{"formula": "low-density a-InGaZnO4 (ρ = 5.53 g/cm³)", "case": "24 In atoms, non-defective cell, melt-quench realization 1", "xc": "LAK on r2SCAN geometries", "remark": "such values missed their lab check, which had only other elements; a learned potential made the glass", "mean absolute ¹¹⁵In NQCC (C_Q) over all In nuclei [MHz]": 203, "mean absolute ¹¹⁵In quadrupolar coupling constant C_Q over the 11 sites coordinated by 5 O atoms [MHz]": 223, "mean absolute ¹¹⁵In quadrupolar coupling constant C_Q over the 13 sites coordinated by 6 O atoms [MHz]": 185}